Within r2SCAN, InN3W2 in P-6m2, no. 187 is found to have a net spin moment of 0.00 Bohr magnetons per atom.
Within r2SCAN, delta-niobium nitride is found to have a net spin moment of 0.00 Bohr magnetons per atom.